DFT results

According to r2SCAN, interstitial Cl in amorphous In-Ga-Zn oxide (In:Ga:Zn = 3:2:1) (charge -1, as a chloride ion, with Cl bonded to Ga at 2.33 Å, In at 2.79 Å) (remark: a learned potential made the glass) has a maximum harmonic wavenumber ν̃_max of the defect atoms, host held fixed of 275 cm⁻¹ and an atoms-in-molecules (AIM) charge on that chlorine atom of -0.68 e.